## K2SrPb (space group P63/mmc)
r²SCAN+rVV10 results
G: 8 GPa
modulus of elasticity: 21 GPa